| Formula | Symmetry | Method | Colour CIELAB (L*) | Colour CIELAB (a*) | Colour CIELAB (b*) | Colour CIELAB (C*) |
|---|---|---|---|---|---|---|
| RbCH$_{4}$ | No. 62 | r²SCAN+rVV10 | 84 | 0.00 | 57 | 57 |